First-principles data

Within r²SCAN+rVV10, Li2 Pa1 Se3 (space group Immm, orthorhombic) is found to have a largest spin moment within a sphere of 0.98 μB.
Within r²SCAN, Ba2Cu2AlF12 (space group P-1) is found to have a bulk over shear modulus of 2.17, a longitudinal sound speed of 4.63 km/s, a transverse sound speed of 2.48 km/s, a mean sound speed of 2.77 km/s, a Debye temperature of 351 K and a minimum lattice thermal conductivity of 0.97 W/(m K).
Cs1 K1 Mo3 O10 (space group P-1, triclinic) was studied in r²SCAN shifted to the HSE06 gap, where its refractive index at long wavelengths equals 1.95, its electronic permittivity equals 3.82, its refractive index at 589 nm equals 2.01, its birefringence at long wavelengths equals 0.086, its birefringence at 589 nm equals 0.090 and its Abbe number equals 25.
La3 Pt1 Si3 (space group Imm2, orthorhombic) was studied in r²SCAN, where its electrons per atom (filled shells, La 5d) equals 2.1, its band centre from the Fermi level (filled shells, La 5d) equals -2.14 eV, its electrons per atom (filled shells, La 4f) equals 0.2, its band centre from the Fermi level (filled shells, La 4f) equals -1.67 eV, its electrons per atom (filled shells, Pt 5d) equals 8.9 and its band centre from the Fermi level (filled shells, Pt 5d) equals -3.80 eV.
Within r²SCAN, B1 Cr1 Ni1 (space group C2/m, monoclinic) is found to have an interband ε2 (3 eV) of 16 and an interband ε2 (5 eV) of 8.4.
Pt9 Zn2 Zr1 (space group P4/mmm, tetragonal) was studied in r²SCAN, where its reflectance (450 nm) equals 66 %, its reflectance (550 nm) equals 62 %, its reflectance (633 nm) equals 56 % and its reflectance (650 nm) equals 55 %.
Ba2 Ga4 Ni5 (space group Fmmm, orthorhombic) was studied in r²SCAN, where its net magnetic moment equals 0.05 μB per atom.
Ag1 O8 Te2 Y1 (space group I-4, tetragonal) was studied in r²SCAN, where its mean Bader charge (Ag) equals 0.81 e, its mean Bader charge (Y) equals 2.36 e, its mean Bader charge (Te) equals 3.22 e and its mean Bader charge (O) equals -1.20 e.
Within r²SCAN, Au4 Ge3 La2 Sb1 (space group P-4m2, tetragonal) is found to have a width of hyperbolic range of 0.00 eV and a mean interband ε2 from 800 to 2500 nm of 35.
Within r²SCAN, N1 Zr2 (space group P-3m1, trigonal) is found to have a permittivity at 633 nm (ε1) of 2.6 and a permittivity at 633 nm (ε2) of 19.
As1 Te3 Zr3 (space group P2<sub>1</sub>/m, monoclinic) was studied in r²SCAN+rVV10, where its mean Bader basin volume (Zr) equals 15.3 Å³, its mean Bader basin volume (As) equals 26.2 Å³ and its mean Bader basin volume (Te) equals 36.5 Å³.
Within r²SCAN+U+rVV10, hexagonal rubidium trichloromanganate (space group P6<sub>3</sub>/mmc, hexagonal) is found to have an energy above hull of 0.0 meV/atom and a density of 3.16 g/cm³. In the lab, it shows a density of 3.11 g/cm³ (hexagonal, single crystal).
Within r²SCAN, C3 In1 Ta4 (space group P6<sub>3</sub>/mmc, hexagonal) is found to have an absorption of a small sphere in water (400 to 700 nm) of 10 μm²/μm³ and an absorption of a small sphere in water (700 to 1350 nm) of 3.5 μm²/μm³.
Within r²SCAN+rVV10, LaI2F (space group R3m) is found to have an energy above hull of 0.0 meV/atom, a cohesive energy of 4.73 eV/atom, a density of 5.47 g/cm³ and a formation energy with spin-orbit coupling of -2.716 eV/atom.
Within r²SCAN, Cu1 Nd2 O14 S2 Te2 (space group P-1, triclinic) is found to have a sizes of spin moments without 4f moments (with spin-orbit coupling, Cu) of 0.69 μB.
Ba2VSe5 (space group Cm) was studied in r²SCAN+rVV10, where its elastic constant (C44) equals 18.0 GPa, its elastic constant (C55) equals 10.0 GPa, its elastic constant (C66) equals 20.1 GPa, its elastic constant (C15) equals -4.0 GPa, its elastic constant (C25) equals -1.3 GPa and its elastic constant (C35) equals 2.1 GPa.